Within transition-state theory on optB88-vdW//r2SCAN+rVV10, the reaction N-H* + Ru(tmm)(CO)3 → N-Ru(CO)3(tmm·H)* (Ru(tmm)(CO)3 = tricarbonyl(trimethylenemethane)ruthenium) at a full inhibitor layer of CF3COOH (bound by CF3COOH + NH2* → C2O2F3* + NH3; 3.4 per nm²) on amorphous Si3N4 with 4.3 NH2 and 4.3 NH per nm² (1.16 nm² cell, gas at 10 Pa) (remark: not checked against measurements; from a constrained structure, not a true saddle; its edge-sharing tetrahedra may be unusually reactive; one patch of a glass that a learned potential made; the product can fall back, so it assumes a further step that takes 1 s; the slab has a lower form; the true top may be higher; with estimated vibrations) is found to have a log10 of the net rate per site in s⁻¹, ignoring competing reactions (150 °C) of -19.3, a log10 of the net rate per site in s⁻¹, ignoring competing reactions (250 °C) of -18.2 and a log10 of the net rate per site in s⁻¹, ignoring competing reactions (350 °C) of -17.4.